DFT results

interstitial C near the interface of SiO2 on 4H-SiC(1-100), 5.7 Å into the amorphous SiO2 from interface 1, bonded to 1 O + 1 Si at charge +2, bonded to 1 O + 2 Si at charge -2; HISS (remark: one site in one model; one charge is only metastable; includes a wider rearrangement of the stack; the defect moves or rebonds away from this site; the same calculation in HSE06 missed its lab check); Fermi level above the 4H-SiC VBM at which charge states -1 and -2 have equal formation energy: 4.96 eV